Computed values

K2SnTaO6 (space group Fm-3m) was studied in SevenNet-l3i5 (machine-learned potential), where its heat of formation equals -2.0 eV atom⁻¹.
Within GGA-PBEsol, orthorhombic Sr$_2$MgBi$_2$ (space group #36) is found to have a heat of formation of -0.8 eV atom⁻¹.
hexagonal CaCo$_3$SnGe (space group #187) was studied in r²SCAN, where its lowest optical-branch frequency at the BZ center (negative for an imaginary mode) equals 39.24 1/cm.
orthorhombic MnIrPtAu (space group #47) was studied in GGA-PBEsol, where its mean atomic volume equals 15 Å³ per atom.
Within GGA-PBEsol, tetragonal SrYNO (space group #123) (remark: without LO-TO splitting) is found to have a highest phonon wavenumber at q = 0 (without LO–TO splitting) of 421 1/cm.
Within PET-OMat-S (machine-learned potential), Ta3NbV2C6 (space group P4mm) is found to have an isotropic shear modulus μ (Hill approximation) of 176.6 GPa, a VRH-averaged elastic modulus E of 442.8 GPa, an elastic stiffness coefficient c$_{11}$ of 533.9 GPa, an elastic stiffness coefficient c$_{12}$ of 228.7 GPa, an elastic stiffness coefficient c$_{13}$ of 144.6 GPa and an elastic stiffness coefficient c$_{33}$ of 594.5 GPa.
Within r2SCAN+D3(BJ), cubic Cs$_2$HfBr$_6$ (I4/m before relaxation) is found to have a mean atomic volume of 35 Å³ per atom.
AcLaTl2Se2S2 (space group P2/m) (+0.75% shear strain between [010] and [100]) was studied in HSE06, where its theoretical direct band gap equals 2.683 eV.
Within rev-vdW-DF2, tetragonal TaRu$_2$Cu (space group #119) (fixed TaRu$_2$Pt cell) is found to have a net spin moment of 0.0 μ_B/atom.
Within r2SCAN+rVV10, rhombohedral Cd$_4$Zn$_3$S$_5$Te$_2$ (space group #160) ((0001) plane strained biaxially by -0.5%) is found to have a mean atomic volume of 25 Å³ per atom.
Within TM, Ta2NbTiS8 (space group Pmm2) is found to have a theoretical E$_{gap}$ of 0.0 eV.
rhombohedral In$_7$P$_2$As$_5$ (space group #160) was studied in r²SCAN, where its heat of formation equals -0.4 eV atom⁻¹.
Within r2SCAN+SOC, monoclinic La$_2$Ag$_3$Zn (space group #8) is found to have a heat of formation of -0.3 eV atom⁻¹.
tetragonal Ba$_4$SbBiO (space group #107) was studied in GGA-PBEsol, where its harmonic mean of the directional hole effective masses equals 0.192 m_0, its isotropic shear modulus μ (Hill approximation) equals 19.17 GPa, its VRH-averaged elastic modulus E equals 48.43 GPa, its elastic stiffness coefficient c$_{11}$ equals 64.23 GPa and its elastic stiffness coefficient c$_{12}$ equals 22.87 GPa.
Within PET-OMat-S (machine-learned potential), trigonal ordered Ga$_{1.5}$Al$_{0.5}$NAs (space group #156) is found to have a lowest optical-branch frequency at the BZ center (negative for an imaginary mode) of 48.24 1/cm.
NbNiGe (space group P4/nmm) was studied in OFR2, where its heat of formation equals -0.5 eV atom⁻¹.